At the PBE0@PBE level, a free-standing 2D crystal of BiSbTe₃ (R3m, No. 160) (2L) (remark: doubtful) shows an E_vac − E_CBM of 3.95 eV.
According to DFT-PBE, the (1 0 0) facet of palladium nickel germanide PdNiGe₂ (Pmn2₁, No. 31) (slab thickness = 7.1 Å) has an electron work function of 4.48 eV.